Calculated properties

| Formula | System | Theory | Remark | Result |
|---|---|---|---|---|
| amorphous In-Ga-Zn oxide (In:Ga:Zn = 2:1:2) | O atom (bonded to 3 In and 1 Ga; 3.02 Å from the defect) at an O vacancy (charge 0; the missing O was bonded to 1 In, 1 Ga and 1 Zn; nearest metals Ga at 1.6 Å, Zn at 1.6 Å, In at 2.0 Å, In at 3.5 Å and Ga at 3.6 Å) | DFT (r2SCAN) | such values missed their lab check; a learned potential made the glass | oxygen-17 quadrupolar coupling C_Q 2.14 MHz; quadrupole asymmetry parameter η 0.86 |
| a-InGaZnO (In:Ga:Zn = 1:4:1) | O atom (bonded to 1 In and 2 Ga at 1.81 to 2.12 Å), defect-free quenched configuration #2 | DFT (r2SCAN) | such values missed their lab check; a learned potential made the glass | oxygen-17 quadrupolar coupling C_Q 5.30 MHz; quadrupole asymmetry parameter η 0.59 |
| amorphous indium-gallium oxide (3:1 In:Ga) | O atom (bonded to 2 In and 2 Ga at 1.87 to 2.64 Å), defect-free quenched configuration #2 | DFT (r2SCAN) | such values missed their lab check; a learned potential made the glass | oxygen-17 quadrupolar coupling C_Q 3.83 MHz; quadrupole asymmetry parameter η 0.54 |
| a-InGaZnO (In:Ga:Zn = 5:1:3) | O atom (bonded to 4 In; 3.86 Å from the defect) at an O vacancy (charge +2; the missing O was bonded to 3 In and 1 Ga; nearest metals In at 2.3 Å, In at 2.3 Å, Ga at 2.5 Å, In at 2.6 Å and In at 3.4 Å) | DFT (r2SCAN) | such values missed their lab check; a learned potential made the glass | oxygen-17 quadrupolar coupling C_Q 2.79 MHz; quadrupole asymmetry parameter η 0.65 |
| amorphous InGaZnO4 | O atom (bonded to 1 In, 1 Ga and 2 Zn; 3.32 Å from the defect) at an O vacancy (charge 0; the missing O was bonded to 1 In and 3 Zn; nearest metals Zn at 1.6 Å, In at 1.7 Å, Zn at 1.8 Å, Zn at 2.8 Å and Zn at 3.3 Å) | LAK on r2SCAN geometries | such values missed their lab check; a learned potential made the glass; includes a lasting rearrangement of the glass | oxygen-17 quadrupolar coupling C_Q -2.13 MHz |
| a-InGaZnO (In:Ga:Zn = 4:2:3) | O atom (bonded to 2 In and 1 Ga; 3.00 Å from the defect) at an O vacancy (charge 0; the missing O was bonded to 1 In and 2 Ga; nearest metals Ga at 1.5 Å, In at 1.7 Å, Ga at 2.9 Å, In at 3.0 Å and Zn at 3.2 Å) | HSE06 on r2SCAN geometries | such values missed their lab check; a learned potential made the glass | oxygen-17 quadrupolar coupling C_Q 5.46 MHz |
| amorphous indium-zinc oxide (1:5 In:Zn) | O atom (bonded to 1 In and 3 Zn at 1.99 to 2.08 Å), defect-free quenched configuration #1 | r2SCAN with semicore states | such values missed their lab check; a learned potential made the glass | oxygen-17 quadrupolar coupling C_Q -2.72 MHz |
| amorphous gallium-zinc oxide (5:1 Ga:Zn) | O atom (bonded to 2 Ga and 1 Zn; 2.82 Å from the defect) at an O vacancy (charge +2; the missing O was bonded to 1 Ga and 2 Zn; nearest metals Ga at 2.3 Å, Zn at 2.9 Å, Ga at 2.9 Å, Zn at 2.9 Å and Ga at 3.3 Å) | LAK on r2SCAN geometries | such values missed their lab check; a learned potential made the glass; the sign means little, as η is near 1 | oxygen-17 quadrupolar coupling C_Q -4.15 MHz |
| a-InGaZnO (In:Ga:Zn = 1:3:2) | O atom (bonded to 1 In and 3 Zn; 3.44 Å from the defect) at interstitial H (charge -1; as H on metal; nearest metals Ga at 1.6 Å, Zn at 2.0 Å, Ga at 2.6 Å, Ga at 2.9 Å and Ga at 3.0 Å) | DFT (r2SCAN) | such values missed their lab check; a learned potential made the glass; usually not the lowest form at this charge | oxygen-17 quadrupolar coupling C_Q -3.04 MHz; quadrupole asymmetry parameter η 0.41 |
| amorphous indium-gallium oxide (1:1 In:Ga) | O atom (bonded to 1 In and 3 Ga at 1.88 to 2.33 Å), defect-free quenched configuration #4 | LAK on r2SCAN geometries | such values missed their lab check; a learned potential made the glass; the sign means little, as η is near 1 | oxygen-17 quadrupolar coupling C_Q -3.13 MHz |
| amorphous In-Ga-Zn oxide (In:Ga:Zn = 2:1:1) | O atom (bonded to 2 In and 1 Ga at 1.91 to 2.09 Å), defect-free, quenched sample 1 | LAK on r2SCAN geometries | such values missed their lab check; a learned potential made the glass | oxygen-17 quadrupolar coupling C_Q 4.18 MHz |
| amorphous In-Ga-Zn oxide (In:Ga:Zn = 1:2:1) | O atom (of a hydroxyl; neighbours Ga at 2.05 Å (which has 5 O), Ga at 2.20 Å (4 O), In at 2.40 Å (7 O); H at 0.984 Å; 0.98 Å from the defect) at interstitial H (charge -1; as a hydroxyl; nearest metals Ga at 2.5 Å, Ga at 2.6 Å, Ga at 2.6 Å, Ga at 2.6 Å and In at 2.6 Å) | DFT (r2SCAN) | such values missed their lab check; a learned potential made the glass; metals trap two of the electrons, and in HSE06 such forms are almost never as stable as charge +1; the sign means little, as η is near 1 | oxygen-17 quadrupolar coupling C_Q 4.59 MHz; quadrupole asymmetry parameter η 0.94 |